| compound | case | functional | remark | Zr 3d5/2 core-level shift with respect to the substrate line [eV] |
|---|---|---|---|---|
| hydroxylated monoclinic ZrO₂(1̄11) surface (4.5 bridging OH/nm²) | surface Zr atom (bonded to 6 O, and to I of the adsorbate; 1.6 Å below the adsorbate-free surface's top heavy atom) beside intact adsorbed EtI, coverage 0.75 per nm² | PBEsol ΔSCF on r2SCAN+rVV10 geometries | its lab check passed, but had no case like this; less sure for a transition metal in a compound | -0.24 |